We ran r²SCAN on ZnCd₃SeTe₃ (No. 160) ((101̄0)-plane biaxial strain: -1.5%) and found that its lowest q = 0 optical phonon frequency ν_opt (minus sign if imaginary) is 22.45 cm⁻¹.
We ran HSE on AlSF (P4/nmm) and found that its mean atomic volume is 15 Å³ per atom.